DFT results

* In3P2Sb (I-4m2): PET-OMAD-S (machine-learned potential) E_form -0.13 eV atom⁻¹
* half-Heusler ScNiSb, -1.2% uniaxial strain parallel to [001]: WC strain-induced change in total energy 1.786 meV per atom, longitudinal stress in uniaxial tension (+) or compression (−) -2.458 GPa
* cubic Cd-In compound CdIn2 (Fm-3m): r2SCAN meta-GGA DOS within ~0.2 eV of EF 0.370 states/eV per atom, arithmetic mean of the Voigt and Reuss shear moduli 6.17 GPa, Hill-averaged Young's modulus 17.63 GPa, stiffness matrix element C11 48.02 GPa, stiffness matrix element C12 37.82 GPa, stiffness matrix element C44 7.01 GPa
* rhombohedral GaAlN2 (gallium aluminum nitride) (R3m): GGA-PBE hole effective mass (harmonic mean over directions) 0.476 m₀
* trigonal SiGe (P-3m1), +1.2% uniaxial strain parallel to [0001]: GGA-PBE computed energy gap 0.16 eV [measured: Si0.5Ge0.5 (alloy, amorphous): optical gap 1.45 eV (film, hydrogenated a-Si,Ge:H, about 50 at.% Ge, glow discharge, Tauc plot)]
* trigonal BeHgS2 (beryllium mercury sulfide) (P3m1): HSE06 hybrid DFT computed energy gap 1.82 eV
* Ru2Al3 (I4/mmm): r2SCAN meta-GGA E_form -0.77 eV atom⁻¹
* monoclinic Al3InN4 (aluminum indium nitride) (Cm): GGA-PBEsol arithmetic mean of the Voigt and Reuss shear moduli 94.50 GPa, Hill-averaged Young's modulus 241.6 GPa, maximum phonon frequency at Γ (simulation cell) 727.8 cm^-1, enthalpy of mixing ΔH_mix from the P63mc end members InN and AlN 74.00 meV per atom, Voigt-Reuss-Hill Poisson ratio ν_VRH 0.278, empirically estimated Vickers hardness 14.27 GPa